DFT results

C6H4ClP3 [P-1] was studied in rVV10, where its volumetric mass density equals 1.707 g/cm3, its average nearest-neighbor distance equals 1.324 angstrom, its lattice parameter a equals 6.863 angstrom, its cell length b equals 7.908 angstrom, its c-axis length equals 8.775 angstrom and its average distance from the P site to its first coordination shell equals 1.769 angstrom. CoCl2 [P-3m1] was studied in r2SCAN+rVV10, where its volumetric mass density equals 3.544 g/cm3, its average nearest-neighbor distance equals 2.426 angstrom, its lattice parameter a equals 3.519 angstrom, its c-axis length equals 5.672 angstrom and its d_min(Co–any atom) equals 2.426 angstrom. Measurements on CoCl2 (R-3m) find a density of 3.367 g/cm³ (298 K). Ru2FeAl [Fm-3m] (-0.8% biaxial strain in the (110) plane) was studied in PBEsol (remark: not the ground state), where its volumetric mass density equals 9.325 g/cm3, its average nearest-neighbor distance equals 2.533 angstrom, its min. Al–1NN distance equals 2.535 angstrom, its first-shell Al bond distance (max.) equals 2.555 angstrom and its strain perpendicular to the (110) plane equals 0.543 %. CuIr7 [Fm-3m] (-1% biaxial strain in the (001) plane) was studied in r2SCAN, where its volumetric mass density equals 21.13 g/cm3, its average nearest-neighbor distance equals 2.677 angstrom, its min. Cu–1NN distance equals 2.677 angstrom, its first-shell Cu bond distance (max.) equals 2.705 angstrom and its strain perpendicular to the (001) plane equals 1.041 %. Within PBEsol, CoNiAg6 [Cmmm, orthorhombic] is found to have a volumetric mass density of 10.38 g/cm3, an average nearest-neighbor distance of 2.629 angstrom, a lattice parameter a of 2.928 angstrom, a cell length b of 4.575 angstrom, a c-axis length of 18.27 angstrom and an average distance from the Ag site to its 14 nearest neighbors of 2.913 angstrom. Within r2SCAN, Mo4GaSiC2 [P-6m2, hexagonal] is found to have a volumetric mass density of 8.020 g/cm3, an average nearest-neighbor distance of 2.260 angstrom, a lattice parameter a of 3.094 angstrom, a c-axis length of 12.63 angstrom and an average distance from the Si site to its 6 nearest neighbors of 2.593 angstrom. Within r2SCAN, Re6IrCo [P4/mmm, tetragonal] is found to have a volumetric mass density of 20.18 g/cm3, an average nearest-neighbor distance of 2.663 angstrom, a lattice parameter a of 5.428 angstrom, a c-axis length of 3.820 angstrom and an average distance from the Re site to its 12 nearest neighbors of 2.710 angstrom. Within r2SCAN, Ge7C [P-43m] is found to have a volumetric mass density of 5.461 g/cm3, an average nearest-neighbor distance of 2.232 angstrom, a lattice parameter a of 5.409 angstrom and an average distance from the C site to its 4 nearest neighbors of 2.115 angstrom. Within r2SCAN, AgTlS2 [Amm2] is found to have a volumetric mass density of 6.044 g/cm3, an average nearest-neighbor distance of 2.525 angstrom, a lattice parameter a of 8.417 angstrom, a cell length b of 8.376 angstrom, a c-axis length of 11.73 angstrom and an average distance from the Tl site to its first coordination shell of 2.587 angstrom. CsLaO2 [R-3m, rhombohedral] was studied in PBEsol, where its volumetric mass density equals 6.129 g/cm3, its average nearest-neighbor distance equals 2.616 angstrom, its lattice parameter a equals 3.737 angstrom, its c-axis length equals 20.42 angstrom and its average distance from the La site to its 6 nearest neighbors equals 2.452 angstrom. Within r2SCAN, CuHg2AlSe4 [Cm, monoclinic] is found to have a volumetric mass density of 6.601 g/cm3, an average nearest-neighbor distance of 2.459 angstrom, a lattice parameter a of 15.44 angstrom, a cell length b of 4.112 angstrom, a c-axis length of 7.143 angstrom and an angle between the a and c axes of the conventional cell of 116.4 degrees. PtMo2Se4Te2 [P3m1] was studied in r2SCAN+rVV10, where its volumetric mass density equals 7.539 g/cm3, its average nearest-neighbor distance equals 2.602 angstrom, its lattice parameter a equals 3.459 angstrom, its c-axis length equals 20.36 angstrom and its average distance from the Pt site to its 6 nearest neighbors equals 2.537 angstrom.